Computed values

Task: estimate the HSE06 on r2SCAN geometries result for an O atom (bonded to 3 In; 3.73 Å from the defect) at interstitial H (charge -1; as H on metal; nearest metals In at 1.8 Å, Zn at 1.9 Å, Zn at 2.1 Å, Zn at 2.3 Å and In at 3.2 Å) in amorphous InGaZnO4 generated with a cooling rate of 3 K/ps (remark: such values missed their lab check; a learned potential made the glass; usually not the lowest form at this charge; includes a lasting rearrangement of the glass; the sign means little, as η is near 1).
Answer: ¹⁷O quadrupolar coupling constant C_Q 1.77 MHz